Calculated properties

According to r2SCAN+rVV10, Rh$_3$Si$_2$Y in Cccm has a volume of 15.6 Å³ per atom.
According to r2SCAN, fergusonite LuNbO$_4$ has a volume of 11.9 Å³ per atom.
According to r2SCAN+rVV10, Cl$_3$Ga$_5$Te$_6$ in Pm has a volume of 33.0 Å³ per atom.
According to r2SCAN, MnAgAs in P4/nmm has a volume of 19.2 Å³ per atom.
According to r2SCAN+rVV10, AuBiK$_2$ in Cmcm has a volume of 34.2 Å³ per atom.
At the r2SCAN level, LiMoZn$_6$ in Fm-3m shows a volume of 14.1 Å³ per atom.
According to r2SCAN, ZrTi2O in Cmmm has a volume of 14.8 Å³ per atom.
At the r2SCAN level, NbO$_7$PSi in P2$_1$ shows a volume of 14.9 Å³ per atom.